Computed values

Calculations on an O atom (bonded to 2 Ga and 1 Zn; 2.61 Å from the defect) at an O vacancy holding one H (charge +1; as H on metal; the missing O was bonded to 3 In and 1 Ga; nearest metals Ga at 1.9 Å, In at 2.2 Å, In at 2.4 Å, In at 2.5 Å and Ga at 3.4 Å) in a-InGaZnO (In:Ga:Zn = 2:1:2) with r2SCAN meta-GGA (remark: not checked against measurements; a learned potential made the glass; without the cell's charged background, about 0.2 eV higher per unit of positive charge; with the core hole its sign may differ) yield an O 1s XPS binding energy shift (initial-state approximation) referenced to the mean of all O sites in the defect-free film of 0.24 eV and an initial-state contribution to the O 1s binding energy shift, referenced to the same atom with no defect present of 0.35 eV.